First-principles data

crystal; symmetry; case; functional; net μ_spin per cell [μ_B]; largest local magnetic moment (spin contribution) [μ_B]
Mg2C2O3Se3; C2; substitutional phosphorus on the oxygen site (3-fold site), substitution level 1/9; LDA; 1; 0.541